First-principles data

Crystal; Symmetry; Case; Functional; Remark; Result; measured
Ca5Pb4Al; P4/mmm, no. 123; -; r²SCAN; -; "density 6.066 g/cm³; mean distance to the nearest neighbour 3.336 Å; lattice constant a 3.734 Å; lattice constant c 20.74 Å; mean distance from the Pb site to its first shell of neighbours 3.522 Å"; -
Ti2VS2Se4; P3m1, no. 156; -; rev-vdW-DF2; -; "density 4.705 g/cm³; mean distance to the nearest neighbour 2.501 Å; lattice constant a 3.373 Å; lattice constant c 18.87 Å; mean distance from the Ti site to its 6 nearest neighbours 2.547 Å"; -
Pb2CaB2Se6; C2/m; -; HSE06; -; "density 5.159 g/cm³; mean distance to the nearest neighbour 2.199 Å; lattice constant a 11.50 Å; lattice constant b 7.261 Å; lattice constant c 8.105 Å; β of the conventional cell 115.3 °"; -
Ti2P; Pnma, no. 62; -; PBEsol; -; "density 4.886 g/cm³; mean distance to the nearest neighbour 2.468 Å; lattice constant a 6.415 Å; lattice constant b 3.397 Å; lattice constant c 7.904 Å; mean distance from the Ti site to its first shell of neighbours 2.817 Å"; Ti2P (phase not stated): density 4.67 g/cm³ (X-ray)
Hg3Sn3S2Te4; P4mm, no. 99; -; PBEsol; -; "density 7.867 g/cm³; mean distance to the nearest neighbour 2.821 Å; lattice constant a 4.252 Å; lattice constant c 17.89 Å; mean distance from the Hg site to its 6 nearest neighbours 3.000 Å"; -
La4Co3Zn; Pmm2; -; PBEsol; -; "density 7.473 g/cm³; mean distance to the nearest neighbour 2.506 Å; lattice constant a 4.346 Å; lattice constant b 4.552 Å; lattice constant c 8.960 Å; mean distance from the Co site to its 9 nearest neighbours 2.910 Å"; -
LuScSi; I4/mmm, no. 139; -; PBEsol; -; "density 6.523 g/cm³; mean distance to the nearest neighbour 2.850 Å; lattice constant a 4.107 Å; lattice constant c 14.97 Å; mean distance from the Lu site to its 5 nearest neighbours 2.961 Å"; -
Pt3In; I4/mmm, no. 139; -; r²SCAN; -; "density 17.83 g/cm³; mean distance to the nearest neighbour 2.828 Å; lattice constant a 4.080 Å; lattice constant c 7.833 Å; mean distance from the Pt site to its 12 nearest neighbours 2.847 Å"; Pt3In (yixunite, Pm-3m): density 18.33 g/cm³
In5Sb3S; P63/mcm; -; r²SCAN; -; "density 6.673 g/cm³; mean distance to the nearest neighbour 2.973 Å; lattice constant a 8.663 Å; lattice constant c 7.439 Å; mean distance from the In site to its first shell of neighbours 3.204 Å"; -
MoAl2SbO8; Cmmm; -; r²SCAN; not the ground state; "density 5.468 g/cm³; mean distance to the nearest neighbour 1.907 Å; lattice constant a 6.287 Å; lattice constant b 6.378 Å; lattice constant c 6.054 Å; mean distance from the Al site to its 6 nearest neighbours 1.924 Å"; -
TiRu4Al3; Cmcm, no. 63; -; r²SCAN; -; "density 8.159 g/cm³; mean distance to the nearest neighbour 2.594 Å; lattice constant a 6.000 Å; lattice constant b 12.00 Å; lattice constant c 6.025 Å"; -
PoCl2; P4/mmm, no. 123; Pmmm initial structure; r²SCAN; -; "density 5.496 g/cm³; mean distance to the nearest neighbour 3.019 Å; lattice constant a 5.022 Å; lattice constant c 3.353 Å; shortest distance from Po to another atom 3.019 Å"; PoCl2 (orthorhombic, Pmmm): density 6.5 g/cm³ (calculated from X-ray cell)